## In2YAl3N6 in Cm
SevenNet-0 (machine-learned potential) results
ΔEf: -0.86 eV per atom

## hexagonal NbAl5 in P6322, +1.6% uniaxial strain along [0001]
PBE results
remark: without LO-TO splitting
highest-frequency Γ mode without LO–TO splitting: 341 cm⁻¹

## rhombohedral KTiPCl in R3m, -1.5% uniaxial strain along [0001]
PET-OMat-S (machine-learned potential) results
volume per atom: 23.2 A^3/atom

## orthorhombic Au6SnSb in Pmm2, on the lattice of Cu6SnSb
LDA results
calculated band gap: 0.00 eV

## monoclinic AgPt3Au2 in C2
optB88-vdW results
average DOS within approximately ±0.2 eV of the Fermi level: 0.683 states/eV per atom

## orthorhombic GaAlPAs in Pmm2, -0.8% uniaxial strain along [010]
GW (G0W0@PBE) results
calculated smallest direct gap: 1.998 eV

## hexagonal AgLiSO4 in P63
HSE06@PBE results
calculated band gap: 4.52 eV

## YScCoNi in Pmc21
SevenNet-0 (machine-learned potential) results
remark: doubtful: it relaxed to a cell whose proportions differ from the given one's by over 8%
bulk modulus B0: 95 GPa

## trigonal InAlCO in P3m1, -1.2% biaxial strain in the (0001) plane
PBEsol results
remark: doubtful: the average over energy may be far from the value at the Fermi level itself, and can even change the other way
average DOS within approximately ±0.2 eV of the Fermi level: 0.144 states/eV per atom

## trigonal RuIr2Si6 in P-3m1
MACE-MPA-0 (machine-learned potential) results
Voigt–Reuss–Hill shear modulus: 13.55 GPa
E_Hill: 39.65 GPa
elastic constant C11: 221.7 GPa
elastic constant C12: 168.4 GPa
elastic constant C13: 156.3 GPa
elastic constant C33: 220.4 GPa

## W2SSe3, 2D sheet, +1.6% uniaxial strain in its plane, at right angles to a shortest lattice vector, other dimensions held
HSE06@PBE results
calculated band gap: 1.94 eV

## orthorhombic CuCoAsO4 in Cmcm
PBE+U results
net magnetic moment μ: 0.00 Bohr magnetons per atom

## tetragonal Fe4Mn in I4/mmm
MEAM (force field) results
elastic constant C44: 110.9 GPa
Poisson's ratio from the Hill-averaged bulk and shear moduli: 0.290
polycrystalline longitudinal sound velocity: 5.866 km/s
shear sound speed (polycrystalline): 3.192 km/s
θD from elastic constants: 465.2 K

## hexagonal Y2InGaO6 in P-6m2, +1% biaxial strain in the (0001) plane
PBEsol results
calculated smallest direct gap: 2.636 eV

## trigonal TaSi3C2Ge2 in P3m1, at 15 GPa
PBE results
calculated band gap: 0.00 eV

## CuPt-ordered Ga2PAs
PBEsol results
remark: without LO-TO splitting
highest-frequency Γ mode without LO–TO splitting: 350 cm⁻¹

## BaSrRu2O6 in Imm2
PBE results
average DOS within approximately ±0.2 eV of the Fermi level: 0.384 states/eV per atom
degree of spin polarisation around EF: -41.95 %
largest atomic spin magnetic moment: 1.331 μ_B

## cubic AlCu in Pm-3m, at 8 GPa
LDA results
calculated band gap: 0.00 eV
measured: AlCu (body-centered orthorhombic) at ambient pressure: band gap = 0 eV (metallic, no gap)

## BiAsSe2Te in R3m
PET-OMAD-S+D3(BJ) (machine-learned potential) results
Voigt–Reuss–Hill shear modulus: 23.87 GPa
E_Hill: 62.07 GPa
elastic constant C11: 85.69 GPa
elastic constant C12: 30.23 GPa
elastic constant C13: 43.26 GPa
elastic constant C33: 62.88 GPa

## rhombohedral YInN2 in R-3m
PBE results
θD from elastic constants: 457.8 K

## cubic CuNi4AlSe8 in F-43m
PET-OMat-S (machine-learned potential) results
bulk modulus B0: 80 GPa

## tetragonal KBiHf2O6 in P4/mmm
MACE-MPA-0 (machine-learned potential) results
elastic constant C44: 39.85 GPa
Poisson's ratio from the Hill-averaged bulk and shear moduli: 0.328
polycrystalline longitudinal sound velocity: 5.532 km/s
shear sound speed (polycrystalline): 2.797 km/s
θD from elastic constants: 386.7 K

## SiO2 in P6222, -0.5% biaxial strain in the (0001) plane
PBEsol results
strain-induced change in total energy: 0.370 meV atom⁻¹
mean in-plane stress σ∥ (positive = tensile): -0.699 GPa

## monoclinic Zn3S2Se in Cc, -1.6% uniaxial strain along [100]
PET-OMat-S (machine-learned potential) results
volume per atom: 21.1 A^3/atom

## CSi2O6 in C222, at 12 GPa
PBE+rVV10L results
calculated band gap: 5.91 eV

## monoclinic SnPt3S4Se4 in P2/m
rev-vdW-DF2 results
remark: doubtful: the gap is so narrow that the bands may be crossed or inverted
calculated band gap: 0.13 eV

## monoclinic MnVF5 in C2/c
PBE+U results
volume per atom: 14.0 A^3/atom

## Pb2ZrTiO6 in I4mm
LDA results
ΔEf: -2.82 eV per atom

## orthorhombic Tl2InI3 in Cmmm
PBEsol results
directionally averaged hole effective mass (harmonic mean): 0.324 m_0

## berndtite (tin disulfide) in P-3m1
r²SCAN+rVV10 results
energy per atom referenced to the P63mc structure: -0.36 meV atom⁻¹

## YNbO4 in P21, -2% biaxial strain in the (001) plane
TPSS results
electron effective mass m*: 1.58 m_0

## ZrTiGe2Si2 in F222, -0.75% biaxial strain in the (001) plane
PBE results
a: 5.032 angstrom
cell parameter along the b axis: 8.621 angstrom
c: 8.959 angstrom
D_calc: 5.820 g/cm³
average nearest-neighbor distance: 2.656 angstrom
shortest Si–neighbor distance in the first coordination shell: 2.645 angstrom